Calculated properties

We ran r2SCAN on ScTlS2 (space group P63/mmc) and found that its static permittivity is 27.9.
When potassium nitrate (space group R3m) (uniaxial ε_[1-100] = +3%, ε_⊥ = 0) is calculated with PBE, the static permittivity is 5.5. When unstrained KNO3 (Pnma) is measured, the static permittivity is 5 (293 K).
We ran r2SCAN on cubic K2SiF6 (space group Fm-3m) (+1% biaxial strain in the (001) plane) and found that its static permittivity is 5.1.
When wurtzite AlN (space group P63mc) is calculated with LDA, the static permittivity is 8.4. As measured, it has a static permittivity of 8.5 (wurtzite, approximate).
We ran PBE on RbKCl2 (space group P4/mmm) and found that its static permittivity is 6.2.
When sinoite (disilicon dinitride oxide) (+2.4% uniaxial strain parallel to [100]) is calculated with LDA, the static permittivity is 6.2. Measurements on unstrained Si2N2O (Cmc21) find a static permittivity of 4.8 (ceramic, at 10 GHz).
We ran PBE on titanium dioxide (space group Fd-3m) (at 3 gigapascals) and found that its static permittivity is 6.8. When TiO2 (rutile, P42/mnm) at ambient pressure is measured, the static permittivity is 173 (single crystal, along the principal crystal axis).
We ran PBE on sodium orthovanadate (space group I-42m) ((001) in-plane biaxial strain of +2.4%, no out-of-plane cell relaxation) and found that its static permittivity is 6.3.
We ran PBE on Na3Cl2I (space group P-3m1) ((0001)-plane biaxial strain: +0.8%) and found that its static permittivity is 7.7.
We ran PBEsol on Al4Sb3As (space group P-43m) (remark: doubtful) and found that its static permittivity is 13.2.
We ran LDA on LuSi2TaO8 (space group I-4m2) and found that its static permittivity is 11.9.
When Ba2ZrSnO6 (space group P4/mmm) (+1.2% biaxial strain in the (110) plane) is calculated with PBEsol, the static permittivity is 34.3.